With DFT (PBE), we obtain for trigonal TaGeSi(0001) in P3_212 (13.4 Å thick film) a surface energy σ of 1.98 J m⁻².